Calculated properties

Within SCAN, hexagonal ordered Sn0.5Ge0.5 (P63/mmc) is found to have an average DOS within approximately ±0.4 eV of the Fermi level of 0.061 states/eV per atom.
Within PBEsol, a (10-10)-oriented hexagonal Ti3Nb3GeSi2 surface (P-62m) (11.8 Å film) is found to have a surface energy σ of 2.7 J/m^2.
Within mBEEF, Ag_{Pt} in cubic BaPt4Ge12 (Im-3) (1 in 8) (remark: doubtful: it includes the strain energy of another functional's geometry) is found to have a substitution energy of 1.9 eV.
rhombohedral ordered Ir3Te0.5S1.5 (R3) was studied in PBEsol, where its cell volume per atom equals 17 Å³ per atom.
Neutral V_{Pd} (site 2 of 3) in monoclinic CaPd6Cu6 (C2/m) (26-atom cell, from the pure elements) was studied in SG4 (remark: doubtful: it includes the strain energy of another functional's geometry), where its E_f equals 1.6 eV.
Within PBEsol, In_{Sn} in tetragonal CrRh2Sn (I4/mmm) (1 in 8) is found to have an average DOS within approximately ±0.4 eV of the Fermi level of 0.603 states/eV per atom, a near-EF spin polarization of 0.76 %, a total spin moment per cell of 0.150 μB and a maximum local spin moment of 2.694 μB.
Within PET-MAD-S 1.6 (machine-learned potential), monoclinic Ba2Ca7Se3Te6 (Cm) is found to have an E_form of -2.1 eV/atom.
A (110) film of EuIn4 (about 9 Å thick, with Sn for the outermost In) was studied in r2SCAN (remark: doubtful), where its average DOS within approximately ±0.2 eV of the Fermi level equals 0.475 states/eV per atom.
Within r2SCAN, a (001)-oriented orthorhombic Ni4ZnO5 surface (Immm) (7.3 Å film) (remark: not the ground state) is found to have an average distance from each atom to its closest neighbor of 2.017 Å, a separation of the film's two opposite outermost atomic planes of 5.778 Å and a min. internuclear distance of 1.992 Å.
Within HSE06, C substituting for As (site 1 of 3) in Al7P4As3 (Cm) (1 in 6) is found to have a theoretical largest spacing between adjacent energy levels near the Fermi level of 1.750 eV and a theoretical highest occupied to lowest unoccupied eigenvalue gap of 0.000 eV.
monoclinic Cs2LiAgTiTe4 (P2) was studied in PET-MAD-S 1.6 (machine-learned potential), where its cell volume per atom equals 36 Å³ per atom.
Within BEEF-vdW, a (10-10)-oriented hexagonal MgCuP surface (P-62m) (21.7 Å film) is found to have a theoretical Eg of 0.0 eV.